Simulation summary

We ran TASK on an O vacancy with added 2 H near the interface of SiO2 on Si(001) (model 2) (0.2 Å into the amorphous SiO2 from interface 1) (remark: one site in one model; shallow levels aren't counted) and found that its Fermi-level-independent charge state within the band gap of Si is 0.00 e.